We ran DFT-PBE on GaAlNAs (P3m1) and found that its N(E) within ~0.2 eV of EF is 0.107 states/eV per atom.